Computed values

GeSb2O7 (space group C2/c); r²SCAN+rVV10; mass density: 6.61 g cm⁻³; energy relative to competing phases: 27 meV/atom; E_coh: 4.55 eV atom⁻¹
KLiLa5MoTc4O18 (space group Pc); HSE06 hybrid DFT; mass density: 6.70 g cm⁻³; energy relative to competing phases: 29 meV/atom
CaNi5N4 (space group P-4m2, #115); r2SCAN meta-GGA; mean atomic volume: 15.1 Å³ per atom
FeAlSi2 (space group Cmcm, #63); PBEsol+DMFT at 600 K with a fixed double counting, paramagnetic; energy gap from paramagnetic DMFT: 0.0 eV; DMFT quasiparticle mass enhancement m*/m_b: 1.17; DMFT Sommerfeld coefficient per mole of formula units: 4.5 mJ/(mol K²); largest equal-time local moment along one axis in DMFT: 1.57 Bohr magnetons; largest screened local moment along one axis from paramagnetic DMFT: 0.10 Bohr magnetons
Rh(BF4)F2 (space group P21/c); r2SCAN meta-GGA; mean atomic volume: 11.6 Å³ per atom
MnNb2N3 (space group P63/mmc); r2SCAN meta-GGA; largest atomic magnetic moment: 3.40 Bohr magnetons; magnetization: 0.00 T; absolute DOS spin polarization at E_F: 0.00 %; energy of the lowest non-ferromagnetic order relative to the ferromagnetic state: -74 meV per magnetic atom
SrCaNi2O4 (space group I4/mmm, #139), no spin; r2SCAN meta-GGA; mean atomic volume: 12.0 Å³ per atom
RbTl2Fe3O6 (space group P2_1, #4); r²SCAN+rVV10; rigidity modulus: 15 GPa; Young's modulus (Y): 40 GPa
Fe2Co4NiBe (space group P4/mmm), (112) surface; r2SCAN meta-GGA; specific surface energy: 2.52 J/m²
Ag3RhHfO5 (space group P-31m, #162); r2SCAN meta-GGA; mean atomic volume: 14.0 Å³ per atom
CrVF8 (space group P-1, #2); r²SCAN+U+rVV10; mean atomic volume: 13.2 Å³ per atom
MgCoC (space group P3m1, #156); r2SCAN meta-GGA (remark: the magnetic order is undecided); largest atomic magnetic moment: 1.93 Bohr magnetons; magnetization: 0.46 T; absolute DOS spin polarization at E_F: 52 %; energy of the lowest non-ferromagnetic order relative to the ferromagnetic state: 0.0 meV per magnetic atom